In2Al2P3Sb (Amm2), Ima2-ordered by rev-vdW-DF2 → electron effective mass 0.09 mₑ
Ca2BrI3 (P3m1) by PBE+D3(BJ) → electron effective mass 0.79 mₑ
Al3B5N8 (Pmm2), 2 GPa by rev-vdW-DF2 → electron effective mass 0.75 mₑ
Hg2CrO4 (C2/c) by r²SCAN+rVV10 → electron effective mass 0.74 mₑ